compound, space group, system, method, remark, net μ_spin per cell [μB], max. atomic spin moment m_s [μB]
TiSiC2, No. 156, "arsenic-for-carbon substitution (As_C) (next to 1 Si and 3 Ti), under -1.5% of biaxial strain in the (0001) plane (on the ordered crystal's own axes), 1 in 16", DFT (PBEsol), "doubtful: the moment doesn't fit the electron count, so bands are partly filled on this k-mesh", 0.809, 0.098